Calculated properties

Hg3STeSe (Cc) | r²SCAN | highest zone-centre vibration of the computed cell 246.5 cm⁻¹ | energy of mixing from Hg3SSe2 and Hg3STe2 in the Cc structure 2.839 meV/atom
hexagonal La2Pd2GeAs (P-6m2) | r²SCAN | theoretical band gap 0.00 eV
tetragonal CsNbO3 (P4mm) | PBEsol | lowest optical phonon at the zone centre (negative if imaginary) 87.87 cm⁻¹ | mean electronic relative permittivity 4.304 | long-wavelength refractive index (mean over directions) 2.075 | birefringence (extraordinary less ordinary index) -0.290
tetragonal La3Zn2 (I4/mmm) | r²SCAN | lattice constant a 3.819 Å | lattice constant c 19.72 Å | density 6.323 g/cm³ | mean distance to the nearest neighbour 3.210 Å | mean distance from Zn to its 8 nearest neighbours 3.227 Å
ScNiCuZn (F-43m) | LDA | volume 13.1 Å³/atom
orthorhombic Ti3Fe (Immm) | HSE06 | lowest optical phonon at the zone centre (negative if imaginary) 124.4 cm⁻¹
monoclinic La2InSbTe6 (Cm) | rVV10 (remark: doubtful) | hole mass (harmonic mean over directions) 0.473 m_e
orthorhombic V5Ge (Cmmm) | r2SCAN+D3(BJ)-ATM | density of states within about 0.2 eV of the Fermi level 0.810 states/eV per atom
tetragonal LaBiO2S (I4mm) | B3PW91 | theoretical band gap 3.12 eV
Ir2In2B (Immm) | HSE12 | theoretical band gap 0.00 eV
tetragonal BaNiSn3 (I4mm), at the lattice parameters of SrNiSn3 | HISS+SOC | theoretical band gap 0.00 eV
tetragonal Hf3Nb5Ru4 (I4/mmm), +2% strain applied along the [001] axis | r²SCAN | mean transverse strain -0.666 %
hexagonal InGaS3 (P63/mmc) | PBEsol | shear modulus (Hill average) 27.17 GPa | Young's modulus (Hill average) 73.22 GPa | elastic constant C11 111.4 GPa | elastic constant C12 81.66 GPa | elastic constant C13 47.66 GPa | elastic constant C33 143.2 GPa
trigonal SrZnAsH (P3m1) | HSE06 | theoretical band gap 2.07 eV
Rb2CN2 (C2/m) | rSCAN | theoretical smallest direct gap 3.473 eV
tetragonal Fr2MoOI5 (I4mm) | TPSS (remark: not the ground state; doubtful: it includes the strain energy of another functional's geometry) | formation energy -1.14 eV/atom